{"compound": "AsTa", "space_group": "I4_1md, no. 109", "system": "under biaxial strain of +1.6% in the (001) plane", "method": "GGA-PBEsol", "E(ε) − E(0) [meV per atom]": 8.593, "average in-plane stress (tensile positive) [GPa]": 5.319}
{"compound": "CuIn", "space_group": "P4/mmm", "system": "started as Cmmm", "method": "PBE+D3(BJ)", "remark": "doubtful: it includes the strain energy of another functional's geometry", "E − E(P4/mmm) [meV per atom]": -0.61}
{"compound": "AlAsGaSb", "space_group": "R3m, no. 160", "system": "+2% equibiaxial strain in (10-10), other strain components zero", "method": "HSE06@PBE", "calculated bandgap energy [eV]": 0.7}
{"compound": "Zn3S2Se", "space_group": "Cm", "system": "-1.6% uniaxial strain along [100]", "method": "GGA-PBEsol", "average electron effective mass [mₑ]": 0.15}
{"compound": "Ge9Si", "space_group": "I-4m2", "method": "GGA-PBEsol", "Hill-averaged shear modulus GH [GPa]": 50.83, "Hill Young's modulus EH [GPa]": 122.9, "C11 [GPa]": 145.6, "C12 [GPa]": 19.71, "C13 [GPa]": 45.98}
{"compound": "GeHf3O8", "space_group": "P312, no. 149", "method": "SCAN", "remark": "doubtful", "harmonic average of the effective mass of holes over crystal directions [mₑ]": 2.904}
{"compound": "hcp Hf", "method": "r²SCAN", "density of states within about 0.2 eV of the Fermi energy [states/eV per atom]": 0.657, "avg. Fermi velocity vF [10⁵ m/s]": 4.649}
{"compound": "AuScCl4", "space_group": "C2/m", "system": "at 1.5 GPa", "method": "PBE+D3(BJ)", "V/N [Å3/atom]": 24}